Calculated properties

Q: What does r2SCAN+rVV10 give for Ir(111) on top of InN(0001)A (remark: this method failed a lab check: work of separation)?
A: The work of separation W_sep is 3.35 J m-2.

Q: What does r2SCAN+rVV10 give for I4/mmm Mn2Au(001) on Pm-3n Nb3Pt(100)?
A: The work of separation W_sep is 3.55 J m-2, the minimum atom–atom distance between film and substrate is 2.44 Å and the CPD is -0.520 eV.

Task: estimate the r2SCAN+rVV10 result for NiSi2(111) on top of Y2Si2O7(110) (remark: this method failed a lab check: work of separation).
Answer: work of separation W_sep 0.993 J m-2

Task: estimate the r2SCAN+rVV10 result for Zn(0001) on top of bcc W(100), fit 3.
Answer: work of separation W_sep 3.65 J m-2, minimum atom–atom distance between film and substrate 2.60 Å and CPD -0.150 eV

Task: estimate the r2SCAN+rVV10 result for CoSi2(111) on top of hexagonal C(0001).
Answer: work of separation W_sep 0.381 J m-2, minimum atom–atom distance between film and substrate 3.62 Å and CPD 0.923 eV

Task: estimate the r2SCAN+rVV10 result for V(110) on top of Y2BiO2(103).
Answer: work of separation W_sep 2.45 J m-2, minimum atom–atom distance between film and substrate 1.88 Å and CPD 1.27 eV

Q: What does r2SCAN+rVV10 give for YSe(100) on top of CaCd2P2(10-11) (remark: this method failed a lab check: work of separation)?
A: The work of separation W_sep is 0.805 J m-2.

Task: estimate the r2SCAN+rVV10 result for Pnma IrGe(001) on F-43m BeSe(110), fit 2 (remark: this method failed a lab check: work of separation).
Answer: work of separation W_sep 0.613 J m-2

Q: What does r2SCAN+rVV10 give for R-3m GeSb2Te4(0001) on I-42d CuPN2(100)?
A: The work of separation W_sep is 0.596 J m-2, the minimum atom–atom distance between film and substrate is 2.55 Å and the interface dipole barrier is -0.563 eV.

Q: What does r2SCAN+rVV10 give for NaI(110) on top of Ag2GeO3(011), fit 2?
A: The work of separation W_sep is 1.05 J m-2, the minimum atom–atom distance between film and substrate is 2.27 Å and the interface dipole barrier is -0.143 eV.

Q: What does r2SCAN+rVV10 give for Pnma Ru2Si(010) on Pm-3m YAg(110)?
A: The work of separation W_sep is 3.30 J m-2, the minimum atom–atom distance between film and substrate is 2.66 Å and the CPD is 1.51 eV.

Task: estimate the r2SCAN+rVV10 result for Sc2C(0001) on top of BaAl2O4(0001) (remark: this method failed a lab check: work of separation).
Answer: work of separation W_sep 1.90 J m-2

Task: estimate the r2SCAN+rVV10 result for FeNi3(100) on top of rhombohedral Al2O3(01-12), fit 2 (remark: this method failed a lab check: work of separation).
Answer: work of separation W_sep 1.97 J m-2

Task: estimate the r2SCAN+rVV10 result for Fm-3m LiH(100) on Fd-3m Si(110), fit 4.
Answer: work of separation W_sep 0.767 J m-2, minimum atom–atom distance between film and substrate 1.54 Å and interface dipole barrier -1.63 eV

Task: estimate the r2SCAN+rVV10 result for P-3m1 CaCd2As2(0001) on P-3m1 SrMg2As2(0001).
Answer: work of separation W_sep 1.50 J m-2, minimum atom–atom distance between film and substrate 2.76 Å and interface dipole barrier 0.638 eV

Task: estimate the r2SCAN+rVV10 result for GaP(110) on top of NiF2(110), fit 2.
Answer: work of separation W_sep 0.419 J m-2, minimum atom–atom distance between film and substrate 2.06 Å and interface dipole barrier -0.580 eV

Q: What does r2SCAN+rVV10 give for Ag(111) on top of InBi(001)?
A: The work of separation W_sep is 0.941 J m-2, the minimum atom–atom distance between film and substrate is 2.88 Å and the CPD is 0.0634 eV.

Task: estimate the r2SCAN+rVV10 result for Cu(111) on top of hexagonal BN(0001), fit 2 (remark: this method failed a lab check: work of separation).
Answer: work of separation W_sep 0.469 J m-2

Q: What does r2SCAN+rVV10 give for tetragonal MoO2(101) on top of Ag(111)?
A: The work of separation W_sep is 1.23 J m-2 and the minimum atom–atom distance between film and substrate is 2.39 Å.

Q: What does r2SCAN+rVV10 give for Pnma Cr3C(011) on I4/mmm Ba4As2O(001) (remark: this method failed a lab check: work of separation)?
A: The work of separation W_sep is 1.80 J m-2.

Q: What does r2SCAN+rVV10 give for InP(110) on top of Ba2HfS4(001)?
A: The work of separation W_sep is 0.456 J m-2, the minimum atom–atom distance between film and substrate is 2.60 Å and the interface dipole barrier is 1.52 eV.

Q: What does r2SCAN+rVV10 give for TaO2(100) on top of monoclinic MoO2(100)?
A: The work of separation W_sep is 3.08 J m-2, the minimum atom–atom distance between film and substrate is 1.94 Å and the CPD is 0.510 eV.

Q: What does r2SCAN+rVV10 give for SrPd2(111) on top of TiSi2(001) [Fddd]?
A: The work of separation W_sep is 2.31 J m-2, the minimum atom–atom distance between film and substrate is 2.42 Å and the CPD is -0.689 eV.

Q: What does r2SCAN+rVV10 give for MoSe2(0001) on top of Ba3Nb2O8(01-12), fit 3?
A: The work of separation W_sep is 0.305 J m-2, the minimum atom–atom distance between film and substrate is 3.03 Å and the interface dipole barrier is 0.437 eV.